First-principles data

| crystal | case | method | remark | smallest distance between two aluminum atoms [Å] | min. Al-to-Ni NN distance [Å] | smallest distance between two nickel atoms [Å] |
|---|---|---|---|---|---|---|
| amorphous-phase Ni₅Al₃ | melted and then quenched | PBEsol | a learned potential made the glass | 2.52 | 2.21 | 2.24 |